First-principles data

V_Si near the nitrided SiO₂/4H-SiC interface on the polar faces (3.2 Å into the 4H-SiC from interface 1, the Si face, (0001), of 4H-SiC against nitrided SiO2, at a site bonded to 4 C) was studied in r2SCAN (remark: one site in one model; a metastable level in HSE06; the defect moves or rebonds away from this site; a broken-symmetry spin state; the same calculation in HSE06 missed its lab check), where its transition level above valence band of 4H-SiC (0/-1) equals 1.26 eV.